{"compound": "ZrMoSi4", "space_group": "P2", "system": "+1.6% uniaxial strain along [001]", "method": "PBE", "density of states within about 0.4 eV of the Fermi level [states/eV per atom]": 0.316, "energy relative to the unstrained cell [meV/atom]": 2.814, "uniaxial stress, positive in tension [GPa]": 3.724}
{"compound": "HgSbSe2", "space_group": "R-3m", "system": "on the lattice of HgSbS2", "method": "PBEsol", "density of states within about 0.2 eV of the Fermi level [states/eV per atom]": 0.452, "mean Fermi velocity [10⁵ m/s]": 7.842}
{"compound": "HfVSi4", "space_group": "Amm2", "system": "at 20 GPa", "method": "PBE", "calculated band gap [eV]": 0.00}
{"compound": "CaZrFe4", "space_group": "F-43m", "method": "MACE-MPA-0 (machine-learned potential)", "lowest optical phonon at the zone centre (negative if imaginary) [cm⁻¹]": 136.9}
{"compound": "WCrP4", "space_group": "Cm", "method": "MACE-MPA-0 (machine-learned potential)", "remark": "without LO-TO splitting", "highest zone-center phonon [cm⁻¹]": 391}
{"compound": "CdHgZn2S4", "space_group": "P3m1", "method": "PBEsol", "electron effective mass [electron masses]": 0.10}
{"compound": "InGaAsP", "space_group": "Pmm2", "method": "PET-MAD-S 1.6 (machine-learned potential)", "formation energy [eV per atom]": -0.40}
{"compound": "Ga2STe2", "system": "two-dimensional (2D) nanosheet", "method": "PBE+D3(BJ)", "density of states within about 0.2 eV of the Fermi level [states/eV per atom]": 0.356}